DFT results

When a C vacancy with added 3 H near the interface of nitrided SiO2 on the polar faces of 4H-SiC (depth 3.8 Å into 4H-SiC measured from interface 1, the (0001) Si face of 4H-SiC facing nitrided SiO2) is calculated with TASK (remark: one site in one model; one charge is only metastable; the same calculation in HSE06 missed its lab check), the trap energy ET − EV for the +3/+1 transition, with EV of 4H-SiC is -0.29 eV and the trap energy ET − EV for the +2/+1 transition, with EV of 4H-SiC is -1.44 eV.